DFT results

Mn3Rh4Ga (space group I4/mmm, no. 139) / r²SCAN / net magnetization 0.00 μ_B/atom